Calculated properties

aqueous reaction Si(OH)3-NHSiH3 + F⁻ (Si–N cleavage, SiN_x cluster model), plus 6 explicit H2O, etchant conc. 1 M, proceeding associatively by ωB97M-V/C-PCM//B3LYP-D4 (remark: this method missed its lab check) -> Gibbs energy of the product complex relative to the separated reactants (25 °C) -15.1 kJ/mol
Si–N bond cleavage in the silicon nitride cluster model Si(NHSiH3)(NH2)2-NHSiH3 by two HF molecules in aqueous solution, explicit solvation by 3 extra waters, 1 molar etchant in preassociated form, associative channel by LC-ωPBE-D3(BJ)/SMD//B3LYP-D4 (remark: this method missed its lab check) -> Gibbs energy of the product complex relative to the separated reactants (25 °C) -119.6 kJ/mol
H3PO4-induced splitting of MoO2(OH)-OMoO2OH (MoO3 model cluster) at its Mo–O bond under aqueous conditions, 4 additional explicit water molecules, 1 M etchant, pathway in which the metal first binds the incoming group by ωB97M-V/SMD//B3LYP-D4 (remark: this method missed its lab check; includes the metal's uptake of water; the metal may hold too few waters; forms with a further bridge, which can be much lower, were left out) -> Gibbs energy of the product complex relative to the separated reactants (25 °C) -1.7 kJ/mol
the aqueous cleavage of the Si-Ge bond of Si(OH)3-GeH3 (a cluster model of SiGe) by OH⁻ with N(CH3)4⁺, 3 further explicit waters, etchant at 1 mol/L, its parts already together, associative path by ωB97M-V/C-PCM//B3LYP-D4 (remark: this method missed its lab check) -> Gibbs energy of the product complex relative to the separated reactants (25 °C) -109.0 kJ/mol
HF-induced splitting of Si(OH)3-OSi(OH)3 (SiO2 model cluster) at its Si–O bond under aqueous conditions, plus 4 explicit H2O, etchant conc. 1 M, proceeding associatively by r2SCAN-D4/SMD//B3LYP-D4 (remark: this method missed its lab check) -> Gibbs energy of the product complex relative to the separated reactants (25 °C) -5.4 kJ/mol
aqueous cleavage of the Si-C bond of SiF3-CH=CH2 (a cluster model of a low-k film, as made or after a plasma) by water, microsolvated by 3 additional waters, in pure water, associative channel by DLPNO-CCSD(T)/CBS//B3LYP-D4 plus ωB97M-V/SMD solvation (remark: this method missed its lab check) -> Gibbs energy of the product complex relative to the separated reactants (25 °C) -67.2 kJ/mol
the aqueous cleavage of the Ta-N bond of TaO(OH)2-NHTaO(OH)2 (a cluster model of the oxidised surface of a nitride of Ta) by HF2⁻, 3 further explicit waters, etchant at 1 mol/L, a path on which the metal first binds the new group by LC-ωPBE-D3(BJ)/SMD//B3LYP-D4 (remark: this method missed its lab check; includes the metal's uptake of water; the metal may hold too few waters; forms with a further bridge, which can be much lower, were left out) -> Gibbs energy of the product complex relative to the separated reactants (25 °C) -246.8 kJ/mol
cleavage of the Si–O bond by aqueous HF2⁻ in the SiF3-OSi(OH)3 cluster model of SiO2, plus 4 explicit H2O, etchant conc. 1 M, proceeding associatively by ωB97M-V/C-PCM//B3LYP-D4 (remark: this method missed its lab check) -> Gibbs energy of the product complex relative to the separated reactants (25 °C) -48.9 kJ/mol
aqueous cleavage of the Si-O bond of Si(CH=CH2)(OH)2-OSiH3 (a cluster model of a low-k film or a silane's monolayer) by water (helped by H3PO4), plus 3 explicit H2O, etchant conc. 1 M, proceeding associatively by ωB97M-V/SMD//B3LYP-D4 (remark: this method missed its lab check) -> Gibbs energy of the product complex relative to the separated reactants (25 °C) 35.5 kJ/mol
H3PO4-induced splitting of Si(OSiH3)F2-OSiH3 (SiO2 model cluster) at its Si–O bond under aqueous conditions, plus 6 explicit H2O, etchant conc. 1 M, proceeding associatively by PBE0-D3(BJ)/SMD//B3LYP-D4 (remark: this method missed its lab check) -> Gibbs energy of the product complex relative to the separated reactants (25 °C) 46.1 kJ/mol
Ge-Ge bond cleavage in GeH2(GeH3)-GeH3 (a cluster model of germanium) by HF2⁻ in aqueous solution, 4 extra explicit H2O, [etchant] = 1 M, direct route, no adduct by LC-ωPBE-D3(BJ)/SMD//B3LYP-D4 (remark: this method missed its lab check; a structure keeps a stray imaginary mode) -> Gibbs energy of the product complex relative to the separated reactants (25 °C) 32.6 kJ/mol
oxidation of the Si–Ge bond in the SiGe cluster model SiH(GeH3)(OH)-GeH3 by H2SO5 in aqueous solution, stepwise oxidation by 1 molar preassociated etchant with 3 added explicit waters by r2SCAN-D4/SMD//B3LYP-D4 (remark: this method missed its lab check) -> Gibbs energy of the product complex relative to the separated reactants (25 °C) -433.8 kJ/mol